{"compound": "ordered CdS0.5Se0.5", "space_group": "P-4m2, No. 115", "system": "P-4m2 ordering, 67% unlike pairs", "method": "SCAN", "remark": "doubtful: it includes the strain energy of another functional's geometry", "ΔE vs. I212121 order [meV per atom]": 1.704}
{"compound": "AgInSTe", "space_group": "C2, No. 5", "system": "C2 configuration", "method": "r²SCAN", "remark": "doubtful: it includes the strain energy of another functional's geometry", "ΔE vs. I212121 order [meV per atom]": 3.620}
{"compound": "AgGaSSe", "space_group": "P1, No. 1", "system": "P1 ordering, 67% unlike pairs", "method": "r²SCAN", "remark": "doubtful: it includes the strain energy of another functional's geometry", "ΔE vs. I212121 order [meV per atom]": -1.118}
{"compound": "SnSSe", "space_group": "Pc, No. 7", "method": "PBE+D3", "remark": "doubtful: it relaxed to a cell whose proportions differ from the given one's by over 8%", "ΔE vs. I212121 order [meV per atom]": 1.456}
{"compound": "GeSSe", "space_group": "C2, No. 5", "system": "C2 configuration", "method": "LDA", "remark": "doubtful: it includes the strain energy of another functional's geometry", "ΔE vs. I212121 order [meV per atom]": 2.162}
{"compound": "ordered Sn0.125Si0.375Ge0.5", "space_group": "P-4m2, No. 115", "method": "optB88-vdW", "remark": "doubtful: it includes the strain energy of another functional's geometry", "ΔE vs. I212121 order [meV per atom]": 6.748}
{"compound": "InGaPAs", "space_group": "C2, No. 5", "system": "C2 configuration", "method": "PBE+D3", "remark": "doubtful: it includes the strain energy of another functional's geometry", "ΔE vs. I212121 order [meV per atom]": 1.090}
{"compound": "ordered Si0.5Ge0.5", "space_group": "Pmma, No. 51", "method": "PET-OMAD-S (machine-learned potential)", "ΔE vs. I212121 order [meV per atom]": 1.540}